[r²SCAN+rVV10] C10H13NO in P21, monoclinic: H–N nearest-neighbor distance = 1.02 Å, C–H nearest-neighbor distance = 1.08 Å, C–O nearest-neighbor distance = 1.24 Å, distance between nearest carbon atoms = 1.39 Å
[r²SCAN+U] Ca2CrF8 in P-1, triclinic: bulk modulus B_0 = 74 GPa
[DFT (r2SCAN)] La6RuSn2 in P-62m, hexagonal: average volume per atom = 31.4 Å³/atom
[DFT (r2SCAN)] Sc5Si2Te2 in Cmce, orthorhombic: single-crystal elastic constant C44 = 39.9 GPa, single-crystal elastic constant C55 = 50.9 GPa, single-crystal elastic constant C66 = 39.8 GPa
[DFT (r2SCAN)] O4Pd2Y in I41/a, tetragonal: bare Drude plasma energy = 2.75 eV, smallest eigenvalue of the unscreened plasma frequency tensor = 0.31 eV, solar absorptance of an opaque sample = 70 %, luminous transmittance T_lum for a 10 nm thin film = 80 %, hyperbolic bandwidth = 0.80 eV, absorptive part ε_2 of the interband dielectric function averaged from 800 to 2500 nm = 3.2
[DFT (r2SCAN)] La4YGa5 in P4/mmm: average Bader charge of La = 1.19 e, average Bader charge of Y = 1.48 e, average Bader charge of Ga = -1.25 e
[DFT (r2SCAN)] Co2GaSc in P4/mmm, tetragonal: average volume per atom = 13.4 Å³/atom
[r²SCAN+rVV10 shifted to the HSE06 gap] Sr2Sb in P4/nmm: refractive index perpendicular to the c axis at 589 nm = 3.46, refractive index along the c axis at 589 nm = 3.42